Calculated properties

compound, case, functional, remark, net Ir gain per ALD cycle at a substrate temperature of 100 °C [atoms/nm²], net Ir gain per ALD cycle at a substrate temperature of 200 °C [atoms/nm²], net Ir gain per ALD cycle at a substrate temperature of 300 °C [atoms/nm²]
three-step thermal ALD of Ir on Ir(211) ([Ir(cod)(EtCp)] → O₃ → H₂), "doses: 10 Pa for 2 s then 100 Pa for 10 s then 100 Pa for 10 s, with 5 s purges, cod: 1,5-cyclooctadiene", a mean-field microkinetic model on r2SCAN+rVV10//rev-vdW-DF2 (worse than guessing on published processes), "this model missed its lab check; every site acts as a step edge in the model; the precursor already loosens a ligand as it lands; the model has no sink for the precursor's carbon, so any that stays limits growth; no growth of Ir; that may be false, as this functional puts deposition too far uphill", 0.00, 0.00, 0.00